First-principles data

isolated Ni adatom at the A step of stepped Pt(111) (square microfacet) / r²SCAN+rVV10 (remark: this method missed its lab check on metal adatoms; the slab's magnetism may be an artefact) / adsorption energy at the step's foot, from the free atom (negative if bound): -4.953 eV
single Zr adatom at a close-packed step on the Cu(100) surface / RPBE (remark: the same calculation in r2SCAN+rVV10 missed its lab check on metal adatoms; the adatom is metastable, as it's lower once it enters or rearranges the surface) / adsorption energy at the step's foot, from the free atom (negative if bound): -4.633 eV
single Sn adatom at a close-packed step on the Mo(110) surface / PBEsol (remark: the same calculation in r2SCAN+rVV10 missed its lab check on metal adatoms) / adsorption energy at the step's foot, from the free atom (negative if bound): -5.484 eV
a single W adatom at an A step (with a square microfacet) of Ir(111) / r²SCAN+rVV10 (remark: this method missed its lab check on metal adatoms) / adsorption energy at the step's foot, from the free atom (negative if bound): -8.473 eV
isolated In adatom at the A step of stepped Pd(111) (square microfacet) / PBEsol (remark: the same calculation in r2SCAN+rVV10 missed its lab check on metal adatoms) / adsorption energy at the step's foot, from the free atom (negative if bound): -4.826 eV
single Pt adatom at a triangular-microfacet step edge (B step) on the (0001) face of Co / RPBE (remark: the same calculation in r2SCAN+rVV10 missed its lab check on metal adatoms; the adatom is metastable, as it's lower once it enters or rearranges the surface) / adsorption energy at the step's foot, from the free atom (negative if bound): -5.165 eV
isolated Hf adatom at the A step of stepped Al(111) (square microfacet) / r²SCAN+rVV10 (remark: this method missed its lab check on metal adatoms; the adatom is metastable, as it's lower once it enters or rearranges the surface) / adsorption energy at the step's foot, from the free atom (negative if bound): -5.472 eV
single Au adatom at a triangular-microfacet step edge (B step) on the (0001) face of Mg / RPBE (remark: the same calculation in r2SCAN+rVV10 missed its lab check on metal adatoms; the adatom is metastable, as it's lower once it enters or rearranges the surface) / adsorption energy at the step's foot, from the free atom (negative if bound): -3.510 eV
isolated Ir adatom at the A step of stepped Ag(111) (square microfacet) / RPBE (remark: the same calculation in r2SCAN+rVV10 missed its lab check on metal adatoms; the adatom is metastable, as it's lower once it enters or rearranges the surface) / adsorption energy at the step's foot, from the free atom (negative if bound): -3.698 eV
single Bi adatom at a close-packed step on the Au(100) surface / PBEsol (remark: the same calculation in r2SCAN+rVV10 missed its lab check on metal adatoms) / adsorption energy at the step's foot, from the free atom (negative if bound): -3.902 eV
single Sn adatom at a close-packed step on the W(110) surface / r²SCAN+rVV10 (remark: this method missed its lab check on metal adatoms; the slab's magnetism may be an artefact) / adsorption energy at the step's foot, from the free atom (negative if bound): -5.416 eV
a single Pd adatom at a close-packed step of Ni(100) / r²SCAN+rVV10 (remark: this method missed its lab check on metal adatoms) / adsorption energy at the step's foot, from the free atom (negative if bound): -4.644 eV
single Mg adatom at a triangular-microfacet step edge (B step) on the (0001) face of Ru / r²SCAN+rVV10 (remark: this method missed its lab check on metal adatoms; the slab's magnetism may be an artefact) / adsorption energy at the step's foot, from the free atom (negative if bound): -3.084 eV
a single W adatom at a B step (with a triangular microfacet) of Re(0001) / PBEsol (remark: the same calculation in r2SCAN+rVV10 missed its lab check on metal adatoms) / adsorption energy at the step's foot, from the free atom (negative if bound): -8.282 eV
single Mg adatom at a triangular-microfacet step edge (B step) on the (111) face of Rh / PBEsol (remark: the same calculation in r2SCAN+rVV10 missed its lab check on metal adatoms) / adsorption energy at the step's foot, from the free atom (negative if bound): -3.379 eV
single Zn adatom at a triangular-microfacet step edge (B step) on the (0001) face of Ti / PBEsol (remark: the same calculation in r2SCAN+rVV10 missed its lab check on metal adatoms) / adsorption energy at the step's foot, from the free atom (negative if bound): -2.191 eV